BaSrTlInI6 (space group R3) by r2SCAN → calculated energy band gap 3.43 eV
Hf5In2 (space group P-1), Ga substituting for In, 1 in 8 by PBEsol → lattice parameter along the a axis 3.103 Å, b lattice parameter 6.919 Å, cell parameter along the c axis 7.626 Å, mean dopant-site bond length (CN = 12) 3.079 Å, atomic volume change ΔΩ/Ω0 -1.014 %
CuBiSF2 (space group Cmcm) by r2SCAN → formation energy per atom -1.47 eV atom⁻¹
stillwellite-type lead borophosphate, neutral H interstitial, 24-atom cell, μi = μi(pure element) by MACE-MPA-0 (machine-learned potential) → formation enthalpy -0.22 eV